Crystal & Symmetry & Case & Theory & Remark & Result \\
\hline
ordered Hf0.5Zr0.5O2 & Pc, monoclinic & Ta substituting for Hf paired with an O self-interstitial, polar orthorhombic phase, Hf and Zr in alternate (001) planes, charge -1, atom: Ta with 8 O at 1.96 to 2.29 Å, part of the defect & r2SCAN & - & net Bader charge on Ta in the ground state 2.93 e \\
uncovered (110) face of tantalum & - & surface Ta atom (bonded to 10 Ta, and to O and C of the adsorbate; 0.1 Å above the adsorbate-free surface's top heavy atom; one of 4 alike) beside intact adsorbed Mo(CO)6, areal coverage of 0.81 per square nanometer & r2SCAN on r2SCAN+rVV10 geometries & - & net Bader charge of the tantalum atom in the ground state 0.31 e; q_Bader(Ta) with the core hole (hole charge included) -0.39 e \\
non-crystalline Al2O3 confined between the (001) faces of two TaN electrodes & - & Ta atom (bonded to 6 N at 2.05 to 2.29 Å and 2 Ta at 2.74 to 2.79 Å; 4.2 Å into the electrode from the electrode's outer plane) in a stack & r2SCAN & one small model of the interface; the stack has a lower, rebuilt form & ground-state net Bader charge on the tantalum atom 1.77 e \\
α-cristobalite SiO2(101) with 4.9 single silanols per nm² & - & Ta atom (bonded to 5 O, and to O of the surface) of intact adsorbed Ta(OMe)5, coverage 0.61 per nm² & r2SCAN on r2SCAN+rVV10 geometries & - & net Bader charge of the tantalum atom in the ground state 2.91 e; q_Bader(Ta) with the core hole (hole charge included) 2.77 e; adsorbate Bader electron gain in the core-hole state (overstates charge transfer) 0.10 \\
amorphous Ta2O5 with 4.7 OH per nm² & - & surface Ta atom (bonded to 6 O; 3.8 Å below the adsorbate-free surface's top heavy atom) beside the adsorbed product of the step O-H* + O-Ta(NtBu)(NEt2)2* → (O)2Ta(NtBu)(NEt2)* + HNEt2 (earlier: Ta(NtBu)(NEt2)3 binds at O-H and loses NEt2 as HNEt2), coverage 0.79 per nm² & r2SCAN on r2SCAN+rVV10 geometries & one small patch, and a learned potential made the glass; the surface is metastable, as it has a lower form; the product may have lower forms & net Bader charge of the tantalum atom in the ground state 2.92 e; q_Bader(Ta) with the core hole (hole charge included) 2.81 e \\
Os & P63/mmc & Ta on Os's site at the I2 stacking fault on (0001) & r2SCAN & - & Bader charge of Ta at the site nearest the fault plane 1.53 e; nearest-neighbor distance of Ta on the site nearest the fault plane 2.724 Å; QTAIM charge of Ta at a site remote from the fault 1.54 e; shortest interatomic distance to Ta at a site far from the fault 2.704 Å; ΔV_rel at a site remote from the fault plane 3.4 Å^3 \\
cubic ruthenium monoaluminide (RuAl) & Pm-3m, cubic & vacancy-mediated migration of Ta, starting from an Ta_Ru–V_Ru pair, whose minimum-energy arrangement puts Ta on the Al sublattice & r2SCAN & - & Bader charge of Ta in the lowest-energy configuration 1.19 e; Ta magnetic moment in the lowest-energy configuration 0 μB; ΔV_rel (ground state) 5.2 Å^3; minimum Ta-Ru distance in the ground state 2.53 Å; minimum Ta-Al distance in the ground state 2.77 Å \\
bare cubic TaN(100), distorted & - & surface Ta atom (bonded to H and 5 N; 0.5 Å below the adsorbate-free surface's top heavy atom) beside reacted HI (split into I (on Ta) and H (on Ta)), coverage 0.65 per nm² & r2SCAN on r2SCAN+rVV10 geometries & the thin slab distorts; the surface is metastable, as it has a lower form; other products may be lower & net Bader charge of the tantalum atom in the ground state 2.02 e; q_Bader(Ta) with the core hole (hole charge included) 1.48 e \\